DFT results

crystal; functional; valence band offset of MgTiO3 with respect to AlSb [eV]; conduction band offset of MgTiO3 with respect to AlSb [eV]
AlSb(111)B covered by MgTiO3(0001); r2SCAN+rVV10 with HSE06 band edges; -4.43; -0.722